When the Si adatom on the Pt2Si(001) surface terminated by Si atoms (bulk space group I4/mmm) (lowest-energy termination, no surface reconstruction) is calculated with DFT-r2SCAN (remark: not checked against measurements; this ideal face wouldn't be stable in equilibrium), the ν* (Vineyard) is 2.0 THz and the TS imaginary frequency (magnitude) is 3.1 THz.
When the Al vacancy on Al-terminated Cmmm Al2Ti(001) (unreconstructed, most stable termination, a < b) is calculated with DFT-r2SCAN (remark: not checked against measurements; uses lower magnetic states in which it wasn't relaxed; this ideal face wouldn't be stable in equilibrium), the Vineyard frequency prefactor, [100] crossing hop is 67 THz and the modulus of the imaginary normal-mode frequency at the saddle-point configuration, across [100] is 3.8 THz.
When the vacancy left by removing one Si atom from the Si-terminated (130) surface of C49 ZrSi2 (lowest-energy termination, no surface reconstruction) is calculated with DFT-r2SCAN (remark: not checked against measurements; this ideal face wouldn't be stable in equilibrium), the ν_0 along [001] from the Vineyard formula is 3.3 THz and the size of the imaginary frequency along the reaction coordinate at the transition state, migration along [001] is 2.4 THz.
We ran DFT-r2SCAN on the Al vacancy on Al-terminated CsCl-type RhAl(111) (ideal cut, lowest-energy termination) (remark: not checked against measurements; this ideal face wouldn't be stable in equilibrium) and found that its ν* (Vineyard) is 20 THz and its TS imaginary frequency (magnitude) is 0.5 THz.
When silicon-on-tungsten-site plus tungsten monovacancy pair in pentatungsten trisilicide (I4/mcm) is calculated with DFT-r2SCAN (remark: not checked against measurements; a lower path may exist; an unusually large prefactor, for which the harmonic approximation is untested), the effective attempt frequency from the Vineyard formula, c direction is 9100 THz.
When an isolated Al adatom on C2/m-phase CuAl(100) with Al/Cu termination (ideal bulk cut, most stable termination, unit cell with β = 125°) is calculated with DFT-r2SCAN (remark: not checked against measurements; a lower path may exist; this ideal face wouldn't be stable in equilibrium), the Vineyard frequency prefactor, [0-10] crossing hop is 7.4 THz and the modulus of the imaginary normal-mode frequency at the saddle-point configuration, across [0-10] is 2.1 THz.
We ran DFT-r2SCAN on the Pd adatom on Pd2Si(11-21) (Fe2P prototype, Pd/Si termination) (surface atoms displaced to the lowest-energy structure found in the as-cut cell) (remark: not checked against measurements; the vibrations may not be converged with the k-points; the crystal distorts easily, so it may depend on the cell; may be far off, as the crystal is nearly unstable; the path runs obliquely to this direction) and found that its ν_0 along [11-2] from the Vineyard formula is 18 THz.
We ran DFT-r2SCAN on the Ru adatom on RuSi(111) (CsCl-type, Si-terminated) (lowest-energy termination, no surface reconstruction) (remark: not checked against measurements; this ideal face wouldn't be stable in equilibrium) and found that its ν* (Vineyard) is 1.1 THz and its TS imaginary frequency (magnitude) is 0.9 THz.
We ran DFT-r2SCAN on the Al vacancy on Al-terminated D513 Cu2Al3(0001) (top atoms shifted to the lowest form found in the cut's own cell) (remark: not checked against measurements; this form of the face wouldn't be stable in equilibrium) and found that its ν* (Vineyard) is 88 THz and its TS imaginary frequency (magnitude) is 1.9 THz.
When an adsorbed Lu atom on the Lu termination of C15 Al2Lu(100) (lowest-energy termination, no surface reconstruction) is calculated with DFT-r2SCAN (remark: not checked against measurements; its lowest form is Lu on Al's site plus Al adatom; uses lower magnetic states in which it wasn't relaxed; this ideal face wouldn't be stable in equilibrium), the Vineyard attempt frequency (along the slower of two perpendicular surface axes) is 8.2 THz and the magnitude of the saddle's imaginary frequency (along the slower of two perpendicular surface axes) is 0.8 THz.
When the Al adatom on Al3Lu(100) (L12 structure, Al/Lu-terminated) (lowest-energy termination, no surface reconstruction) is calculated with DFT-r2SCAN (remark: not checked against measurements), the ν* (Vineyard) is 0.51 THz and the TS imaginary frequency (magnitude) is 1.4 THz.
When the Co adatom on Si-terminated fluorite CoSi2(311) (lowest-energy termination, no surface reconstruction) is calculated with DFT-r2SCAN (remark: not checked against measurements; its lowest form is Si vacancy plus Si adatom plus Co adatom; the vibrations may not be converged with the k-points; the vibrations' electronic state is unsure; this ideal face wouldn't be stable in equilibrium), the ν_0 along [0-11] from the Vineyard formula is 27 THz.